At the DFT (PBEsol) level, TiZrSn₂O₆ in Pmm2, #25 (under uniaxial strain of -1.5% in the [010] direction) shows a volume of 13.5 Å^3/atom.